Relaxed structures from a DFT study of Nb on Cu's site at the 1/2⟨110⟩ 60° dislocation in Cu (Fm-3m)

They can include metastable forms and reference structures, such as a clean host or a free molecule. Learned potentials proposed many of the starting structures, and made any amorphous part.

The defect in the dipole's cell (Cu629Nb), relaxed in PBEsol with the first 423 atoms held:
630
Lattice="38.3183 0 -0.6299 1.134 24.7042 0.6525 0 0 7.559" pbc="T T T"
Cu 37.302 9.267 -0.253
Cu 19.851 2.97 -0.183
Cu 34.447 11.239 -0.177
Cu 31.819 0.883 -0.057
Cu 24.316 2.868 -0.147
Cu 28.772 2.868 -0.083
Cu 25.798 4.902 -0.086
Cu 21.376 4.965 -0.121
Cu 16.905 5.121 -0.135
Cu 22.924 6.986 -0.073
Cu 27.272 6.958 -0.053
Cu 31.613 7.018 -0.056
Cu 18.603 7.118 -0.092
Cu 35.933 7.139 -0.117
Cu 33.022 9.123 -0.106
Cu 36.321 1.027 0.007
Cu 33.232 2.956 -0.027
Cu 37.722 3.107 0.033
Cu 30.205 4.933 -0.049
Cu 34.618 5.036 -0.019
Cu 1.882 7.311 0.271
Cu 34.638 21.572 0.59
Cu 36.044 23.65 0.636
Cu 2.519 1.179 0.718
Cu 0.779 5.183 0.729
Cu 37.773 19.651 0.664
Cu 39.147 21.733 0.676
Cu 3.948 3.23 0.837
Cu 36.519 17.538 0.844
Cu 7.054 1.239 0.867
Cu 38.01 13.446 0.908
Cu 16.083 1.089 0.986
Cu 11.574 1.232 0.953
Cu 8.514 3.272 1.002
Cu 5.376 5.264 1.049
Cu 36.582 11.314 0.997
Cu 35.155 15.408 1.004
Cu 22.087 2.905 1.091
Cu 26.544 2.857 1.143
Cu 17.604 3.058 1.067
Cu 13.071 3.241 1.051
Cu 19.151 5.034 1.129
Cu 14.624 5.216 1.125
Cu 9.965 5.306 1.124
Cu 38.073 7.225 1.056
Cu 35.164 9.186 1.094
Cu 33.741 13.292 1.095
Cu 29.57 0.842 1.157
Cu 34.068 0.947 1.237
Cu 31.001 2.902 1.207
Cu 23.59 4.921 1.154
Cu 28.002 4.907 1.194
Cu 32.408 4.977 1.225
Cu 20.756 7.04 1.176
Cu 25.098 6.959 1.198
Cu 29.444 6.98 1.209
Cu 33.777 7.071 1.185
Cu 16.478 7.215 1.163
Cu 8.213 7.37 1.197
Cu 12.332 7.409 1.169
Cu 30.876 9.075 1.191
Cu 13.807 9.441 1.219
Cu 9.595 9.493 1.25
Cu 32.311 11.181 1.15
Cu 35.471 3.026 1.258
Cu 36.843 5.107 1.274
Cu 5.38 9.435 1.33
Cu 6.79 11.538 1.327
Cu 15.279 11.455 1.26
Cu 11.032 11.574 1.276
Cu 8.23 13.638 1.325
Cu 12.496 13.624 1.302
Cu 9.696 15.72 1.333
Cu 13.987 15.659 1.337
Cu 6.839 17.767 1.347
Cu 3.883 19.775 1.335
Cu 2.234 23.81 1.326
Cu 4.005 7.338 1.35
Cu 2.533 11.462 1.442
Cu 3.964 13.57 1.393
Cu 1.111 15.571 1.445
Cu 5.401 15.675 1.358
Cu 2.503 17.683 1.365
Cu 11.186 17.778 1.36
Cu 8.288 19.837 1.367
Cu 12.703 19.811 1.406
Cu 5.296 21.849 1.355
Cu 9.753 21.882 1.421
Cu 6.732 23.905 1.412
Cu 1.119 9.351 1.524
Cu 14.21 21.822 1.469
Cu 15.713 23.815 1.548
Cu 11.227 23.913 1.505
Cu 0.26 1.11 1.93
Cu 35.528 19.575 1.856
Cu 36.899 21.653 1.904
Cu 33.785 23.576 1.852
Cu 38.3 23.733 1.927
Cu 1.669 3.186 1.986
Cu 38.663 17.619 2.031
Cu 4.785 1.219 2.052
Cu 9.318 1.248 2.18
Cu 13.827 1.177 2.232
Cu 6.231 3.251 2.2
Cu 3.078 5.236 2.17
Cu 38.716 11.397 2.162
Cu 37.29 15.494 2.156
Cu 34.39 17.446 2.242
Cu 19.851 2.97 2.336
Cu 15.343 3.156 2.32
Cu 10.794 3.279 2.294
Cu 37.302 9.267 2.267
Cu 34.447 11.239 2.343
Cu 35.876 13.363 2.262
Cu 24.316 2.868 2.373
Cu 28.772 2.868 2.437
Cu 25.798 4.902 2.434
Cu 21.376 4.965 2.399
Cu 16.905 5.121 2.384
Cu 7.662 5.286 2.365
Cu 12.299 5.29 2.387
Cu 22.924 6.986 2.447
Cu 18.603 7.118 2.427
Cu 35.933 7.139 2.403
Cu 14.389 7.326 2.424
Cu 10.282 7.41 2.438
Cu 33.022 9.123 2.414
Cu 31.819 0.883 2.463
Cu 36.321 1.027 2.526
Cu 33.232 2.956 2.492
Cu 30.205 4.933 2.47
Cu 34.618 5.036 2.501
Cu 27.272 6.958 2.466
Cu 31.613 7.018 2.463
Cu 6.117 7.343 2.503
Cu 15.915 9.339 2.473
Cu 7.49 9.461 2.54
Cu 11.7 9.499 2.49
Cu 13.156 11.537 2.525
Cu 37.722 3.107 2.552
Cu 4.665 11.505 2.634
Cu 8.911 11.566 2.556
Cu 6.098 13.609 2.611
Cu 10.362 13.648 2.569
Cu 7.548 15.706 2.6
Cu 11.843 15.705 2.593
Cu 4.669 17.732 2.61
Cu 13.359 17.744 2.632
Cu 9.011 17.784 2.611
Cu 1.675 19.72 2.579
Cu 6.086 19.815 2.609
Cu 10.493 19.836 2.647
Cu 3.066 21.799 2.589
Cu 7.524 21.876 2.647
Cu 4.482 23.87 2.623
Cu 3.256 9.406 2.669
Cu 1.828 13.517 2.715
Cu 3.254 15.63 2.651
Cu 11.98 21.866 2.709
Cu 8.982 23.918 2.724
Cu 1.882 7.311 2.79
Cu 13.468 23.881 2.791
Cu 34.638 21.572 3.11
Cu 2.519 1.179 3.238
Cu 0.779 5.183 3.249
Cu 37.773 19.651 3.183
Cu 39.147 21.733 3.195
Cu 36.044 23.65 3.156
Cu 7.054 1.239 3.387
Cu 3.948 3.23 3.357
Cu 38.01 13.446 3.427
Cu 36.519 17.538 3.364
Cu 16.083 1.089 3.505
Cu 11.574 1.232 3.472
Cu 8.514 3.272 3.521
Cu 36.582 11.314 3.517
Cu 35.155 15.408 3.524
Cu 22.087 2.905 3.61
Cu 17.604 3.058 3.587
Cu 13.071 3.241 3.571
Cu 19.151 5.034 3.649
Cu 14.624 5.216 3.644
Cu 5.376 5.264 3.569
Cu 9.965 5.306 3.644
Cu 38.073 7.225 3.576
Cu 35.164 9.186 3.614
Cu 33.741 13.292 3.615
Cu 29.57 0.842 3.676
Cu 26.544 2.857 3.662
Cu 31.001 2.902 3.727
Cu 23.59 4.921 3.674
Cu 28.002 4.907 3.713
Cu 32.408 4.977 3.744
Cu 20.756 7.04 3.696
Cu 25.098 6.959 3.718
Cu 29.444 6.98 3.729
Cu 33.777 7.071 3.705
Cu 16.478 7.215 3.683
Cu 8.213 7.37 3.717
Cu 12.332 7.409 3.689
Cu 30.876 9.075 3.711
Cu 13.807 9.441 3.739
Cu 32.311 11.181 3.669
Cu 34.068 0.947 3.757
Cu 35.471 3.026 3.777
Cu 36.843 5.107 3.793
Cu 5.38 9.435 3.849
Cu 9.595 9.493 3.769
Cu 6.79 11.538 3.847
Cu 15.279 11.455 3.779
Cu 11.032 11.574 3.796
Cu 8.23 13.638 3.844
Cu 12.496 13.624 3.822
Cu 2.234 23.81 3.846
Cu 4.005 7.338 3.87
Cu 3.964 13.57 3.913
Cu 5.401 15.675 3.878
Cu 9.696 15.72 3.853
Cu 13.987 15.659 3.857
Cu 2.503 17.683 3.885
Cu 6.839 17.767 3.866
Cu 11.186 17.778 3.88
Cu 3.883 19.775 3.854
Cu 8.288 19.837 3.887
Cu 12.703 19.811 3.925
Cu 5.296 21.849 3.875
Cu 9.753 21.882 3.941
Cu 6.732 23.905 3.932
Cu 1.119 9.351 4.043
Cu 2.533 11.462 3.961
Cu 1.111 15.571 3.965
Cu 14.21 21.822 3.989
Cu 11.227 23.913 4.024
Cu 15.713 23.815 4.068
Cu 0.26 1.11 4.449
Cu 35.528 19.575 4.376
Cu 36.899 21.653 4.424
Cu 33.785 23.576 4.372
Cu 38.3 23.733 4.447
Cu 1.669 3.186 4.505
Cu 38.663 17.619 4.55
Cu 4.785 1.219 4.571
Cu 9.318 1.248 4.7
Cu 6.231 3.251 4.719
Cu 3.078 5.236 4.69
Cu 38.716 11.397 4.681
Cu 37.29 15.494 4.676
Cu 13.827 1.177 4.751
Cu 15.343 3.156 4.84
Cu 10.794 3.279 4.814
Cu 37.302 9.267 4.786
Cu 35.876 13.363 4.781
Cu 34.39 17.446 4.762
Cu 24.316 2.868 4.892
Cu 19.851 2.97 4.856
Cu 21.376 4.965 4.919
Cu 16.905 5.121 4.904
Cu 7.662 5.286 4.885
Cu 12.299 5.29 4.907
Cu 18.603 7.118 4.947
Cu 35.933 7.139 4.922
Cu 14.389 7.326 4.943
Cu 33.022 9.123 4.934
Cu 34.447 11.239 4.862
Cu 31.819 0.883 4.982
Cu 36.321 1.027 5.046
Cu 28.772 2.868 4.956
Cu 33.232 2.956 5.012
Cu 25.798 4.902 4.953
Cu 30.205 4.933 4.99
Cu 34.618 5.036 5.02
Cu 22.924 6.986 4.966
Cu 27.272 6.958 4.986
Cu 31.613 7.018 4.983
Cu 6.117 7.343 5.022
Cu 10.282 7.41 4.958
Cu 15.915 9.339 4.992
Cu 11.7 9.499 5.01
Cu 13.156 11.537 5.045
Cu 37.722 3.107 5.072
Cu 7.49 9.461 5.06
Cu 8.911 11.566 5.076
Cu 6.098 13.609 5.131
Cu 10.362 13.648 5.089
Cu 7.548 15.706 5.12
Cu 11.843 15.705 5.113
Cu 4.669 17.732 5.129
Cu 9.011 17.784 5.13
Cu 1.675 19.72 5.099
Cu 6.086 19.815 5.129
Cu 3.066 21.799 5.109
Cu 4.482 23.87 5.142
Cu 3.256 9.406 5.188
Cu 4.665 11.505 5.153
Cu 1.828 13.517 5.234
Cu 3.254 15.63 5.17
Cu 13.359 17.744 5.151
Cu 10.493 19.836 5.167
Cu 7.524 21.876 5.167
Cu 11.98 21.866 5.229
Cu 8.982 23.918 5.244
Cu 1.882 7.311 5.31
Cu 13.468 23.881 5.311
Cu 34.638 21.571 5.63
Cu 37.773 19.651 5.703
Cu 39.147 21.733 5.715
Cu 36.044 23.65 5.675
Cu 2.519 1.179 5.758
Cu 0.779 5.183 5.768
Cu 7.054 1.239 5.907
Cu 3.948 3.23 5.877
Cu 38.01 13.446 5.947
Cu 36.519 17.538 5.883
Cu 16.083 1.089 6.025
Cu 11.574 1.232 5.992
Cu 8.514 3.272 6.041
Cu 36.582 11.314 6.036
Cu 35.155 15.408 6.043
Cu 22.087 2.905 6.13
Cu 17.604 3.058 6.107
Cu 13.071 3.241 6.09
Cu 5.376 5.264 6.088
Cu 38.073 7.225 6.096
Cu 35.164 9.186 6.133
Cu 33.741 13.292 6.134
Cu 29.57 0.842 6.196
Cu 26.544 2.857 6.182
Cu 31.001 2.902 6.247
Cu 23.59 4.921 6.194
Cu 28.002 4.907 6.233
Cu 19.151 5.034 6.168
Cu 14.624 5.216 6.164
Cu 9.965 5.306 6.164
Cu 20.756 7.04 6.215
Cu 25.098 6.959 6.237
Cu 29.444 6.98 6.249
Cu 33.777 7.071 6.224
Cu 16.478 7.215 6.202
Cu 8.213 7.37 6.236
Cu 12.332 7.409 6.209
Cu 30.876 9.075 6.231
Cu 32.311 11.181 6.189
Cu 34.068 0.947 6.277
Cu 35.471 3.026 6.297
Cu 32.408 4.977 6.264
Cu 36.843 5.107 6.313
Cu 13.807 9.441 6.258
Cu 9.595 9.493 6.289
Cu 15.279 11.455 6.299
Cu 11.032 11.574 6.316
Cu 12.496 13.624 6.342
Cu 4.005 7.338 6.389
Cu 5.38 9.435 6.369
Cu 6.79 11.538 6.367
Cu 3.964 13.57 6.433
Cu 8.23 13.638 6.364
Cu 5.401 15.675 6.397
Cu 9.696 15.72 6.373
Cu 13.987 15.659 6.377
Cu 2.503 17.683 6.404
Cu 6.839 17.767 6.386
Cu 11.186 17.778 6.4
Cu 3.883 19.775 6.374
Cu 8.288 19.837 6.406
Cu 12.703 19.811 6.445
Cu 5.296 21.849 6.395
Cu 2.234 23.81 6.365
Cu 2.533 11.462 6.481
Cu 1.111 15.571 6.484
Cu 14.21 21.822 6.509
Cu 9.753 21.882 6.461
Cu 6.732 23.905 6.452
Cu 11.227 23.913 6.544
Cu 1.119 9.351 6.563
Cu 15.713 23.815 6.588
Cu 35.528 19.575 6.895
Cu 36.899 21.653 6.944
Cu 33.785 23.576 6.892
Cu 0.26 1.11 6.969
Cu 1.669 3.186 7.025
Cu 38.3 23.733 6.966
Cu 4.785 1.219 7.091
Cu 38.663 17.619 7.07
Cu 9.318 1.248 7.22
Cu 6.231 3.251 7.239
Cu 3.078 5.236 7.209
Cu 38.716 11.397 7.201
Cu 37.29 15.494 7.196
Cu 13.827 1.177 7.271
Cu 10.794 3.279 7.334
Cu 35.876 13.363 7.301
Cu 34.39 17.446 7.281
Cu 15.343 3.156 7.359
Cu 7.662 5.286 7.405
Cu 12.299 5.29 7.426
Cu 6.117 7.343 7.542
Cu 14.389 7.326 7.463
Cu 10.282 7.41 7.478
Cu 15.915 9.339 7.512
Cu 11.7 9.499 7.53
Cu 7.49 9.461 7.58
Cu 13.156 11.537 7.565
Cu 8.911 11.566 7.595
Cu 10.362 13.648 7.61
Cu 7.548 15.706 7.64
Cu 11.843 15.705 7.633
Cu 4.669 17.732 7.649
Cu 1.675 19.72 7.619
Cu 6.086 19.815 7.648
Cu 3.066 21.799 7.628
Cu 3.256 9.406 7.708
Cu 4.665 11.505 7.673
Cu 6.098 13.609 7.651
Cu 3.254 15.63 7.69
Cu 13.359 17.744 7.671
Cu 9.011 17.784 7.651
Cu 10.493 19.836 7.686
Cu 7.524 21.876 7.688
Cu 11.98 21.866 7.75
Cu 4.482 23.87 7.662
Cu 1.828 13.517 7.754
Cu 8.982 23.918 7.763
Cu 13.468 23.881 7.83
Cu 18.334 0.993 -0.263
Cu 27.324 0.826 -0.157
Cu 22.831 0.859 -0.23
Cu 30.177 11.137 -0.064
Cu 31.609 13.242 -0.092
Cu 24.433 9.025 -0.036
Cu 28.731 9.036 -0.047
Cu 20.152 9.134 -0.045
Cu 25.912 11.084 -0.017
Cu 21.645 11.155 -0.004
Cu 23.116 13.175 0.03
Cu 27.363 13.169 -0.009
Cu 28.786 15.279 0.003
Cu 30.17 17.397 0.03
Cu 24.578 15.197 0.081
Cu 26.064 17.299 0.166
Cu 21.784 17.378 0.167
Cu 28.646 19.454 0.192
Cu 24.02 19.56 0.227
Cu 25.537 21.494 0.273
Cu 22.469 23.565 0.324
Cu 33.238 19.517 0.428
Cu 30.078 21.492 0.373
Cu 26.999 23.502 0.386
Cu 31.523 23.529 0.523
Cu 20.581 0.92 1.004
Cu 25.078 0.829 1.059
Cu 26.583 9.014 1.219
Cu 22.288 9.065 1.22
Cu 18.028 9.229 1.212
Cu 28.046 11.1 1.225
Cu 29.485 13.202 1.218
Cu 30.9 15.307 1.209
Cu 32.28 17.403 1.162
Cu 23.778 11.101 1.254
Cu 19.52 11.245 1.255
Cu 25.248 13.135 1.286
Cu 20.996 13.264 1.295
Cu 16.75 13.466 1.299
Cu 26.692 15.222 1.308
Cu 22.466 15.293 1.331
Cu 18.233 15.476 1.342
Cu 23.925 17.367 1.41
Cu 28.114 17.367 1.367
Cu 19.732 17.492 1.414
Cu 15.509 17.684 1.379
Cu 26.355 19.443 1.432
Cu 21.7 19.517 1.432
Cu 17.152 19.687 1.429
Cu 30.938 19.484 1.522
Cu 23.221 21.543 1.524
Cu 18.698 21.659 1.49
Cu 27.798 21.473 1.563
Cu 24.734 23.521 1.61
Cu 20.213 23.634 1.573
Cu 32.363 21.518 1.746
Cu 29.255 23.506 1.703
Cu 22.832 0.856 2.291
Cu 18.334 0.996 2.257
Cu 27.324 0.827 2.364
Cu 31.611 13.241 2.428
Cu 33.024 15.343 2.382
Cu 24.433 9.025 2.483
Cu 28.731 9.036 2.472
Cu 20.152 9.136 2.474
Cu 25.917 11.067 2.505
Cu 30.178 11.135 2.456
Cu 21.647 11.161 2.515
Cu 17.398 11.348 2.516
Cu 23.12 13.199 2.547
Cu 27.369 13.161 2.515
Cu 28.794 15.273 2.524
Cu 18.871 13.358 2.557
Cu 14.625 13.56 2.56
Cu 24.578 15.244 2.578
Cu 20.349 15.37 2.598
Cu 16.115 15.579 2.601
Cu 26.008 17.329 2.63
Cu 30.201 17.398 2.551
Cu 21.84 17.395 2.651
Cu 17.625 17.598 2.651
Cu 24.025 19.49 2.692
Cu 28.651 19.461 2.712
Cu 19.412 19.598 2.692
Cu 14.918 19.762 2.68
Cu 16.448 21.75 2.742
Cu 25.518 21.479 2.792
Cu 20.959 21.57 2.759
Cu 22.458 23.589 2.842
Cu 17.962 23.725 2.822
Cu 33.241 19.517 2.949
Cu 30.082 21.495 2.891
Cu 26.994 23.501 2.907
Cu 31.524 23.529 3.042
Cu 20.581 0.918 3.531
Cu 25.078 0.828 3.581
Cu 26.584 9.013 3.744
Cu 22.288 9.066 3.739
Cu 18.028 9.229 3.73
Cu 28.046 11.1 3.747
Cu 29.487 13.202 3.741
Cu 30.899 15.308 3.73
Cu 32.283 17.405 3.693
Cu 23.778 11.104 3.77
Cu 19.52 11.244 3.774
Cu 25.247 13.146 3.785
Cu 20.996 13.264 3.812
Cu 16.75 13.465 3.819
Cu 26.691 15.23 3.811
Cu 28.112 17.365 3.842
Cu 22.463 15.29 3.853
Cu 18.231 15.475 3.862
Cu 23.925 17.357 3.879
Cu 19.732 17.488 3.895
Cu 15.509 17.684 3.908
Cu 17.151 19.687 3.947
Cu 26.357 19.444 3.95
Cu 21.704 19.517 3.95
Cu 30.935 19.482 4.041
Cu 23.215 21.558 4.007
Cu 18.699 21.657 4.012
Cu 27.803 21.475 4.081
Cu 24.733 23.52 4.133
Cu 20.213 23.633 4.093
Cu 29.257 23.506 4.223
Cu 32.361 21.517 4.265
Cu 22.831 0.858 4.81
Cu 18.335 0.993 4.776
Cu 27.325 0.825 4.884
Cu 31.609 13.242 4.948
Cu 33.021 15.342 4.902
Cu 24.433 9.025 5.002
Cu 28.731 9.036 4.992
Cu 20.152 9.134 4.993
Cu 25.912 11.086 5.022
Cu 30.178 11.137 4.976
Cu 21.645 11.156 5.033
Cu 17.397 11.346 5.036
Cu 27.364 13.17 5.035
Cu 28.786 15.28 5.046
Cu 23.116 13.178 5.065
Cu 18.869 13.352 5.076
Cu 14.625 13.56 5.08
Cu 24.577 15.212 5.079
Cu 20.336 15.354 5.118
Cu 16.113 15.579 5.121
Cu 26.063 17.306 5.093
Cu 21.784 17.372 5.136
Cu 30.169 17.399 5.074
Cu 17.652 17.598 5.17
Cu 28.642 19.456 5.233
Cu 19.411 19.592 5.211
Cu 24.027 19.574 5.151
Cu 14.921 19.763 5.2
Cu 25.542 21.495 5.311
Cu 20.96 21.565 5.282
Cu 16.45 21.75 5.262
Cu 17.963 23.724 5.342
Cu 30.077 21.491 5.411
Cu 27.001 23.502 5.428
Cu 22.467 23.568 5.364
Cu 33.238 19.515 5.468
Cu 31.523 23.528 5.562
Cu 20.583 0.913 6.048
Cu 25.077 0.828 6.1
Cu 30.897 15.307 6.249
Cu 32.273 17.403 6.207
Cu 26.582 9.02 6.26
Cu 22.288 9.065 6.258
Cu 18.024 9.223 6.251
Cu 23.777 11.098 6.291
Cu 28.046 11.1 6.265
Cu 19.513 11.232 6.295
Cu 25.241 13.15 6.313
Cu 20.982 13.237 6.332
Cu 29.483 13.205 6.259
Cu 16.75 13.466 6.338
Cu 26.672 15.246 6.339
Cu 22.444 15.248 6.371
Cu 18.23 15.477 6.381
Nb 23.942 17.406 6.423
Cu 28.08 17.374 6.386
Cu 19.751 17.489 6.433
Cu 15.517 17.685 6.422
Cu 26.292 19.407 6.473
Cu 21.736 19.494 6.469
Cu 17.152 19.686 6.468
Cu 23.233 21.53 6.543
Cu 18.702 21.655 6.53
Cu 30.934 19.482 6.561
Cu 27.792 21.459 6.601
Cu 20.215 23.633 6.612
Cu 24.733 23.522 6.651
Cu 29.256 23.503 6.743
Cu 32.36 21.517 6.785
Cu 33.021 15.342 7.421
Cu 17.398 11.348 7.556
Cu 18.869 13.356 7.597
Cu 14.625 13.56 7.599
Cu 20.338 15.358 7.639
Cu 16.113 15.579 7.64
Cu 17.652 17.598 7.69
Cu 19.412 19.593 7.73
Cu 14.921 19.763 7.72
Cu 20.96 21.568 7.795
Cu 16.449 21.75 7.781
Cu 17.963 23.724 7.86
